Calculated properties

SCAN+rVV10 run on trigonal TaCrSiC₃ (P3m1) finished: ΔEf = 0.13 eV atom⁻¹
DFT-LDA run on orthorhombic MoSnPb (Ima2) finished: ΔEf = 0.18 eV atom⁻¹
r²SCAN+D3(BJ)-ATM run on orthorhombic Ca₂SnS₄ (Pbam) finished: ΔEf = -1.70 eV atom⁻¹
MACE-MPA-0 (machine-learned potential) run on Ti₂InN MAX phase finished: ΔEf = -1.12 eV atom⁻¹
GGA-PBEsol run on monoclinic ScGaAu₂O₆ (P2/m) finished: ΔEf = -1.42 eV atom⁻¹
optPBE-vdW run on tetragonal ordered Ti₁.₅Hf₀.₅Cu (P4/mmm) finished: ΔEf = -0.04 eV atom⁻¹
LAK run on orthorhombic Ga₂Al₂N₃As (Pmm2) (remark: doubtful: it includes the strain energy of another functional's geometry) finished: ΔEf = -0.70 eV atom⁻¹
r²SCAN+D3(BJ) run on monoclinic AuAsCO (P2₁/m) finished: ΔEf = -0.05 eV atom⁻¹
r²SCAN run on orthorhombic TiFeB₂ (Amm2) finished: ΔEf = -0.62 eV atom⁻¹
GGA-PBEsol run on tetragonal ordered Zr₀.₅Hf₀.₅GeSb (P4mm) finished: ΔEf = -0.62 eV atom⁻¹
r²SCAN+SOC run on tetragonal NbPd₆Sb (P4/mmm) finished: ΔEf = -0.37 eV atom⁻¹
PET-OMat-S (machine-learned potential) run on tetragonal Ni₅Au (P4/mmm) finished: ΔEf = 0.08 eV atom⁻¹
SCAN run on hexagonal CaYPd₄Ga₂ (P6̄m2) (remark: doubtful: it includes the strain energy of another functional's geometry) finished: ΔEf = -0.88 eV atom⁻¹
r²SCAN+D3(BJ) run on monoclinic ordered BeZnSe₀.₅S₁.₅ (C2) (remark: doubtful: it includes the strain energy of another functional's geometry) finished: ΔEf = -1.07 eV atom⁻¹
RPA@r²SCAN run on NaClF2 (C2/m) (remark: doubtful: it includes the strain energy of another functional's geometry) finished: ΔEf = -1.70 eV atom⁻¹
DFT-LDA run on ScLiZnAl (F-43m) finished: ΔEf = -0.35 eV atom⁻¹